{"compound": "CH2NH2 adsorbed on W(110)", "method": "optB88-vdW//rev-vdW-DF2", "remark": "the same calculation in rev-vdW-DF2 missed its lab check", "formation energy referenced to gas-phase CH4, NH3 and H2 [eV]": -0.17}
{"compound": "H_i near the SiO2/Si-strained Si0.75Ge0.25(001) interface", "system": "0.4 Å into the amorphous SiO2 from interface 1, bonded to 1 Si at charge +1, bonded to 1 Si at charge -1", "method": "TASK", "remark": "one site in one model; shallow levels aren't counted; includes a wider rearrangement of the stack", "equilibrium trap charge state with the Fermi level at E_v of Si0.75Ge0.25 [e]": 1, "stable charge state at the CBM of Si0.75Ge0.25 [e]": -1}
{"compound": "Si–Si bond-breaking reaction of Si(SiH3)2(OH)-SiH3, a cluster model for silicon, with HF plus HCl in water", "system": "3 further explicit waters, etchant at 1 mol/L, its parts already together, an alternative to the lowest path found, direct path with no adduct", "method": "PBE0-D3(BJ)/SMD//B3LYP-D4", "remark": "this method missed its lab check", "maximum Gibbs energy rise from the reactants or any minimum to a later transition state at 25 °C [kJ mol⁻¹]": 131.0}
{"compound": "a 4-atom Ir cluster on Cu(111)", "system": "lowest form found, unreacted with the surface", "method": "PBEsol", "remark": "the same calculation in r2SCAN+rVV10 missed its lab check; a larger cell may hold a lower, longer shape", "E_b = [n E_adatom/slab − E_cluster/slab − (n − 1) E_slab]/n [eV]": 1.49, "binding energy of one atom to the rest of the adsorbed cluster, relative to an isolated adatom (positive if bound) [eV]": 2.49, "ΔE per atom relative to bulk metal [eV]": 1.99, "cohesive energy per atom of the adsorbed cluster, including its bonding to the surface, vs. free atoms (positive = bound) [eV]": 6.39, "energy cost of dividing into two surface-bound clusters with 2 and 2 atoms [eV]": 2.88}
{"compound": "gas-phase dissociative ionization e⁻ + SiH2(OMe)2 → SiH(OMe)2 + H⁺ + 2 e⁻", "method": "r2SCAN-D4//ωB97X-D3(BJ)", "remark": "not checked against measurements", "minimum energy thermochemically required for the reaction at 0 K [eV]": 17.42}
{"compound": "YAG (Al5Y3O12)", "space_group": "Ia-3d", "system": "aluminum-site molybdenum (Mo_Al), on the 16a site with 6 O neighbours at a mean 1.92 Å, in the growth that favours it most, with chemical potentials relative to the elements of -0.06 eV for Mo and -3.56 eV for Al", "method": "r2SCAN with HSE06 band edges", "remark": "an unsure finite-size correction; not checked against measurements", "formation energy (charge +3, Fermi level at VBM) [eV]": -7.05}
{"compound": "β-Ga2O3", "space_group": "C2/m", "system": "F on O's site next to Mg on Ga's site, in its lowest form at each charge", "method": "r²SCAN", "remark": "not checked against measurements", "relaxation volume in charge state 0 [Å3]": 3.3, "rate of change of formation energy with (001) in-plane biaxial tensile strain at charge 0 [meV/%]": -58, "strain derivative of the defect formation energy under uniaxial tension along [100], charge state 0 [meV/%]": -11}
{"compound": "α-Al2O3", "space_group": "R-3c", "system": "aluminum-site titanium (Ti_Al)", "method": "DD-RSH-CAM", "remark": "this charge state isn't settled", "shortest Ti–O bond length, q = -3 [angstrom]": 2.07, "Ti dopant offset from the lattice site at q = -3 [angstrom]": 0.22}
{"compound": "reduced-density amorphous InGaZnO4 (ρ = 5.24 g cm⁻³)", "system": "O atom (of a hydroxyl; neighbours Ga at 1.88 Å (which has 4 O), Zn at 1.93 Å (4 O); H at 1.005 Å; 1.0 Å from the defect) at interstitial H (charge +1; as a hydroxyl; nearest metals Ga at 2.5 Å, Zn at 2.5 Å, Zn at 2.9 Å, In at 3.1 Å and In at 3.4 Å)", "method": "LAK with a full core hole on r2SCAN geometries", "remark": "such values missed their lab check; a learned potential made the glass", "O K-edge absorption onset shift relative to the same atom without the defect [eV]": 1.94, "O K-edge NEXAFS centroid shift referenced to the same atom without the defect [eV]": 0.97}
{"compound": "reaction Ir(EtCp)(cod)* → Ir(cod)* + (EtCp)* on Si-terminated IrSi(011) (axes b < a < c)", "system": "cod: 1,5-cyclooctadiene", "method": "harmonic transition-state theory on rev-vdW-DF2", "remark": "this method missed its lab check on barriers; the barrier may be far too high, as the path may not begin at the reactant's lowest pose; DFT didn't follow the whole path", "log10 k_f(200 °C) in s⁻¹": 1.2, "log10 k_f(300 °C) in s⁻¹": 3.1, "log10 k_f(400 °C) in s⁻¹": 4.5, "log10 of the reverse rate coefficient in s⁻¹ per surface site at 300 °C, for unit coverages of the reacting species": -15.6, "reactive sticking coefficient at 300 °C (log10)": -4.0}
{"compound": "amorphous HfO2", "system": "reaction Hf-O + HF → Hf-F + H-O of one molecule with one Hf-O bond, at one 2.17 Å bond picked as typical, with the attacked Hf bonded to 7 O, and the leaving O to 4 Hf at angles of 101°, 106° and 130° to the bond", "method": "PBE0-D3(BJ) on r2SCAN+rVV10 geometries", "remark": "the same calculation in r2SCAN+rVV10 missed its lab check on reaction energies; a learned potential made the glass; other bonds change too; the search is unsure in glasses with a metal; the molecule splits at another bond first; the attacked bond doesn't fully break", "overall reaction energy from the free gas molecule and guest-free glass to the product (negative if downhill) [eV]": 0.16}
{"compound": "gaseous ZrF", "system": "name: zirconium monofluoride", "method": "B2GP-PLYP-D3(BJ)//ωB97X-D3(BJ)", "remark": "not checked against measurements; a ground state's spin is unsure; spin-contaminated", "first adiabatic ionization energy [eV]": 6.70, "E(neutral) − E(anion) with both at the neutral equilibrium geometry [eV]": 0.64, "EA_ad [eV]": 0.71}
{"compound": "alpha-quartz SiO2", "space_group": "P3221", "system": "silicon-site boron neighboring silicon-site germanium (B_Si–Ge_Si), charge 0, spin 1/2, about C1 symmetry, nucleus: Si with 4 O at 1.61 to 1.62 Å, 3.33 Å from the atom with the most spin", "method": "HSE06", "remark": "the isotropic part lacks core polarization", "isotropic part of the ²⁹Si hyperfine tensor [MHz]": 0.08, "²⁹Si anisotropic hyperfine parameter b (with A∥ = a + 2b) [MHz]": -0.39}
{"compound": "decomposition of adsorbed Mo(CO)2(NO) to adsorbed Mo(CO)(NO) and adsorbed CO on the Mo(321) surface", "method": "RPBE//rev-vdW-DF2", "remark": "the saddle has no imaginary mode on a rigid slab", "reaction barrier measured from the adsorbed reactant [eV]": 0.53}
{"compound": "non-crystalline In–Ga–Zn oxide with [In]:[Ga]:[Zn] = 3:1:1", "system": "O atom (bonded to 3 In; 2.62 Å from the defect) at interstitial H (charge -1; as H on metal; nearest metals In at 1.7 Å, In at 2.1 Å, In at 3.1 Å, In at 3.5 Å and Ga at 4.0 Å)", "method": "r²SCAN", "remark": "not checked against measurements; a learned potential made the glass; usually not the lowest form at this charge; includes a lasting rearrangement of the glass; without the cell's charged background, about 0.2 eV higher per unit of positive charge; with the core hole its sign may differ", "O 1s binding energy shift in the initial-state approximation, relative to the O mean in the pristine film [eV]": 0.32, "O 1s binding energy shift in the initial-state approximation, relative to the same atom without the defect [eV]": 0.17}
{"compound": "gas-phase reaction HfCp2Cl2 + SiH(OSiH3)3 → HfHCp2Cl + SiCl(OSiH3)3", "system": "second reactant: a molecular model of a hydride; surface modeled: silica", "method": "ωB97M-V//ωB97X-D3(BJ)", "remark": "not checked against measurements", "enthalpy of reaction at 298 K [kJ mol⁻¹]": 64.1, "Gibbs free energy of reaction at 100 °C and 1 bar [kJ mol⁻¹]": 53.7, "Gibbs free energy of reaction at 200 °C and 1 bar [kJ mol⁻¹]": 51.5, "Gibbs free energy of reaction at 300 °C and 1 bar [kJ mol⁻¹]": 49.5, "Gibbs free energy of reaction at 400 °C and 1 bar [kJ mol⁻¹]": 47.5}